r²SCAN run on Zn2Ir2W (Cmmm) finished: colour CIELAB (L*) = 80, colour CIELAB (a*) = 1, colour CIELAB (b*) = -2, colour CIELAB (C*) = 2
r2SCAN shifted to the HSE06 gap run on Ra2AgF8 (Immm) finished: refractive index at long wavelengths = 1.73, electronic permittivity = 2.99, refractive index at 589 nm = 1.79, birefringence at long wavelengths = 0.317, birefringence at 589 nm = 0.383, Abbe number = 15
r2SCAN+rVV10 run on Ti2NpK3Se6 (C2/m) finished: net magnetic moment = 0.50 μB per atom
r²SCAN run on BaSO3 (barium sulfite) (P2_1/m) finished: volume = 16.4 Å³ per atom
r²SCAN run on SnCoFe2 (F-43m) finished: log moment slope with log volume = 0.78, hydrostatic bulk modulus = 158 GPa
r²SCAN run on Zr6N (P-31m) finished: shear modulus = 56.7 GPa, Young's modulus = 146 GPa, Poisson ratio = 0.28, density = 6.43 g/cm³, hydrostatic bulk modulus = 112 GPa, universal anisotropy index = 0.05
r²SCAN run on Co10TiB3 (Fm-3m) finished: mean Bader charge (Ti) = 1.46 e, mean Bader charge (Co) = 0.00 e, mean Bader charge (B) = -0.49 e
r²SCAN run on Ti2Te (I4/mmm) finished: nearest neighbours (Ti–Ti) = 2.88 Å, nearest neighbours (Ti–Te) = 2.90 Å
r²SCAN run on InAg2CaS4 (I-42m) finished: states at the Fermi level = 0.16 per eV per atom
r2SCAN shifted to the HSE06 gap run on ZrNi2Na2S4 (P-1) finished: refractive index at 589 nm (at 43° from c) = 2.66, refractive index at 589 nm (at 32° from a) = 2.83, refractive index at 589 nm (at 38° from b) = 3.75
r2SCAN+U run on CoCaO3 (P2_1/m) finished: mean spins with what they induce (Co) = 1 μB
r2SCAN+rVV10 run on La2Pt2Te (P4/mbm) finished: electrons per atom (filled shells, La 5d) = 2.1, band centre from the Fermi level (filled shells, La 5d) = -3.20 eV, electrons per atom (filled shells, La 4f) = 0.2, band centre from the Fermi level (filled shells, La 4f) = -2.36 eV, electrons per atom (filled shells, Pt 5d) = 9.0, band centre from the Fermi level (filled shells, Pt 5d) = -3.25 eV
r2SCAN+rVV10 run on EuBaH2I2 (P4mm) finished: formation energy = -1.38 eV per atom
r²SCAN run on CuCaNaF6 (P-31c) finished: electron density of states mass = 10 m_e, effective density of conduction states at 300 K = 8.3e+20 per cm³, distance to the next conduction band of its spin = 0.00 eV, hole mass = 46 m_e, hole density of states mass = 25 m_e, effective density of valence states at 300 K = 3.1e+21 per cm³
r2SCAN+rVV10 run on MgSrSe2 (R-3m) finished: electron mass (in the ab plane) = 0.42 m_e, electron mass (along c) = 0.41 m_e
r²SCAN run on L12 InLa3 (Pm-3m) finished: shear modulus = 23.3 GPa, Young's modulus = 57.6 GPa, Poisson ratio = 0.24, density = 6.73 g/cm³, hydrostatic bulk modulus = 36.3 GPa, universal anisotropy index = 0.14